First-principles data

| crystal | symmetry | functional | result |
|---|---|---|---|
| ordered Sn0.5Ge0.5 | #187 | GFN1-xTB (tight binding) | volume per atom 28.3 Å3/atom |
| YGa3N4 | #25 | HSE06+BSE | n(589 nm) with excitonic effects 2.722 |